Crystal  Space group  Theory  Result
CePtIn  P6̄2m  DFT (r2SCAN)  one-dimensional rms displacement of Ce atoms at 0 K 0.036 angstrom; one-dimensional rms displacement of Pt atoms at 0 K 0.035 angstrom; one-dimensional rms displacement of In atoms at 0 K 0.038 angstrom
Zr₂Pd₂InSb  I4̄2d  DFT (r2SCAN)  one-dimensional rms displacement of Zr atoms at 0 K 0.035 angstrom; one-dimensional rms displacement of Pd atoms at 0 K 0.035 angstrom; one-dimensional rms displacement of In atoms at 0 K 0.035 angstrom; one-dimensional rms displacement of Sb atoms at 0 K 0.034 angstrom
NdSBr  P2₁/c  r2SCAN+rVV10  one-dimensional rms displacement of Nd atoms at 0 K 0.036 angstrom; one-dimensional rms displacement of S atoms at 0 K 0.052 angstrom; one-dimensional rms displacement of Br atoms at 0 K 0.051 angstrom
cubic potassium hexafluoromanganate(IV)  -  r2SCAN+U  one-dimensional rms displacement of K atoms at 0 K 0.065 angstrom; one-dimensional rms displacement of Mn atoms at 0 K 0.045 angstrom; one-dimensional rms displacement of F atoms at 0 K 0.074 angstrom
Cs2Po  Fm-3m  r2SCAN+rVV10  one-dimensional rms displacement of Cs atoms at 0 K 0.056 angstrom; one-dimensional rms displacement of Po atoms at 0 K 0.047 angstrom
strontium lutetium oxide (SrLu₂O₄)  Pnma  DFT (r2SCAN)  one-dimensional rms displacement of Sr atoms at 0 K 0.038 angstrom; one-dimensional rms displacement of Lu atoms at 0 K 0.029 angstrom; one-dimensional rms displacement of O atoms at 0 K 0.055 angstrom
cesium tin(IV) iodide (Cs₂SnI₆)  Fm3̄m  r2SCAN+rVV10  one-dimensional rms displacement of Cs atoms at 0 K 0.056 angstrom; one-dimensional rms displacement of Sn atoms at 0 K 0.041 angstrom; one-dimensional rms displacement of I atoms at 0 K 0.052 angstrom
Sr₇H₁₂Br₂  P6̄  DFT (r2SCAN)  one-dimensional rms displacement of Sr atoms at 0 K 0.043 angstrom; one-dimensional rms displacement of H atoms at 0 K 0.148 angstrom; one-dimensional rms displacement of Br atoms at 0 K 0.047 angstrom